Computed values

1. Ru(0001) bonded to MoN(10−10) (δ-MoN type): r2SCAN+rVV10 interfacial work of separation 3.66 J/m2, work of adhesion (lesser of the work of separation and twice the metal surface energy) 3.66 J/m2, wetting angle 83 degrees, interfacial separation 1.68 Å
2. 2L-AuBr: r2SCAN+rVV10 work of adhesion 0.254 J/m2, interfacial shear stiffness 17.7 GPa/nm, van der Waals gap (nucleus to nucleus) 2.350 Å
3. Au(100)/CoPt(001): r2SCAN+rVV10 interfacial work of separation 3.46 J/m2, shortest film–substrate distance 2.56 Å, ΔΦ (film relative to the substrate) 0.60 eV
4. Sc(0001) on YF3(001) (β-YF3 structure): r2SCAN+rVV10 (remark: this method failed a lab check: a work of adhesion's change between two substrates) interfacial work of separation 1.21 J/m2, work of adhesion (lesser of the work of separation and twice the metal surface energy) 1.21 J/m2, wetting angle 101 degrees
5. Pm-3m LiTl(110) on F-43m AlSb(110): r2SCAN+rVV10 (remark: this method failed a lab check: work of separation) interfacial work of separation 0.96 J/m2
6. Al(111) bonded to BeO(11−20) (wurtzite type): r2SCAN+rVV10 (remark: this method failed a lab check: a work of adhesion's change between two substrates) interfacial work of separation 0.40 J/m2, work of adhesion (lesser of the work of separation and twice the metal surface energy) 0.40 J/m2, wetting angle 127 degrees
7. Pd(111) bonded to In2O3(0001) (corundum structure): r2SCAN+rVV10 (remark: this method failed a lab check: a work of adhesion's change between two substrates) interfacial work of separation 1.40 J/m2, work of adhesion (lesser of the work of separation and twice the metal surface energy) 1.40 J/m2, wetting angle 105 degrees
8. Cu3Al(100)/TiS3(001): r2SCAN+rVV10 (remark: this method failed a lab check: work of separation) interfacial work of separation 0.79 J/m2